r2SCAN run on YCo3Si2 (Imma) finished: interband contribution to ε2 at 3 eV = 11, interband contribution to ε2 at 5 eV = 9.7
r2SCAN run on Zr4C2O (C2/m) finished: interband contribution to ε2 at 3 eV = 11, interband contribution to ε2 at 5 eV = 9.9